Calculated properties

compound, system, functional, remark, intensity-weighted average harmonic wavenumber [cm-1]
Q³ α-cristobalite SiO2(101) surface (4.9 SiOH nm⁻²), "band of the Si-O stretch of OH bonded to Si (mixed with the motion of the slab's own bonds; 3 modes per cell) at the reacting site after the step O-H* + HfBr4 → O-HfBr3* + HBr, in-plane cell area of 1.6 nm²", PBEsol, such values missed their lab check in r2SCAN+rVV10; the product may have lower forms, 955